crystal & system & method & remark & per-bond log10 TST rate (rate in s⁻¹) in water alone at T = 80 °C & per-bond log10 TST rate (rate in s⁻¹) in water alone at T = 160 °C \\
\hline
aqueous-phase hydrolysis of the Sn-O linkage by water in the Sn(OH)$_3$-OSn(OH)$_3$ cluster representing SnO$_2$ & 3 further explicit waters, in pure water, hydrolysis & PBE0-D3(BJ)/SMD//B3LYP-D4 & this method missed its lab check; the change with temperature is unreliable; the metal has fewer neighbors than in many solids, so may react far more easily than its film; the metal may hold too few waters; ωB97M-V's barriers on metals are below measured ones; forms with a further bridge, which can be much lower, were left out & 6.7 & 7.7 \\